DFT results

Task: estimate the DFT (PBEsol) result for a (101) slab of Ti₅Se₄ (I4/m) (9.7 Å film).
Answer: work function 3.50 eV

Q: What does MS0 give for a cadmium dopant on a manganese site in AuMnSe₄ (P2/m) (12.5% Cd)?
A: The density of states within about 0.4 eV of the Fermi level is 0.226 states/eV per atom, the spin polarisation near the Fermi level is -55.15 %, the net spin moment of the cell is 14.99 μB and the largest spin moment on one atom is 2.734 μB.

Task: estimate the DFT (r2SCAN) result for the (101) surface of LiBiF4 (I41/a) (9.6 Å film).
Answer: surface energy 0.59 J/m2

Task: estimate the rMS-RPBEl result for a bismuth dopant on a tantalum site (site 4 of 4) in a sheet of WTa₄Se₁₀ (1 in 8) (remark: doubtful: it includes the strain energy of another functional's geometry).
Answer: substitution energy 3.14 eV